First-principles data

Task: estimate the DFT (r2SCAN) result for MgAl2O4 in Cmcm.
Answer: nearest neighbours (Al–O) 1.84 Å and nearest neighbours (Mg–O) 2.02 Å

Task: estimate the DFT (r2SCAN) result for Ag₂CaF₈ in I422.
Answer: vibrational free energy (50 K) 50 meV/atom, vibrational free energy (100 K) 47 meV/atom, vibrational free energy (200 K) 32 meV/atom, vibrational free energy (298 K) 9 meV/atom, vibrational free energy (600 K) -101 meV/atom and vibrational free energy (1000 K) -304 meV/atom

Q: What does DFT (r2SCAN) give for chalcopyrite As₂BeGe?
A: The band gap's slope at 300 K (by thermal expansion) is 0.02 meV/K, the band gap's zero point shift (by thermal expansion) is 9 meV and the band gap's shift at 300 K (by thermal expansion) is 13 meV.

Q: What does HSE06 + SOC give for holes in Ca3Cu2Zn2P4 in P-3m1?
A: The Seebeck coefficient at 600 K (doping 1e+18 per cm³) is 501 μV/K, the Seebeck coefficient at 600 K (doping 1e+19 per cm³) is 316 μV/K and the Seebeck coefficient at 600 K (doping 1e+20 per cm³) is 129 μV/K.